First-principles data

r2SCAN molecular dynamics gives one impact of a neutral 25 eV N atom on pristine (-111) facet of m-HfO2 (θ = 0° from the surface normal, impact parameter b = 0.80 Å (O, depth 1.2 Å) and 1.59 Å (Hf, depth 1.2 Å), T_slab = 0 K, depth = 0 at the topmost host atom, negative above) (remark: one trajectory, not a mean) a projectile depth after 0.5 fs of -2.61 angstrom, a projectile depth after 3.9 fs of -1.98 angstrom, a projectile depth after 7.3 fs of -1.35 angstrom, a projectile depth after 10.7 fs of -0.72 angstrom, a projectile depth after 14.1 fs of -0.10 angstrom and a projectile depth after 18.1 fs of 0.59 angstrom.

r2SCAN molecular dynamics gives one impact of a neutral 25 eV Xe atom on p(2×2)-reconstructed Si(100) (initially bare, buckled dimers) after an uptake of 10.2 Cl atoms nm⁻² (0° incidence, line of flight 1.55 Å from Cl located 0.7 Å under the top and 1.81 Å from Cl located 1.9 Å under the top, surface temperature 0 K, depths relative to the host's highest atom, below positive) (remark: one trajectory, not a mean) a projectile depth after 1.3 fs of -3.10 angstrom, a projectile depth after 11.6 fs of -2.48 angstrom, a projectile depth after 22.3 fs of -1.83 angstrom, a projectile depth after 33.3 fs of -1.18 angstrom, a projectile depth after 44.9 fs of -0.54 angstrom and a projectile depth after 57.9 fs of 0.09 angstrom.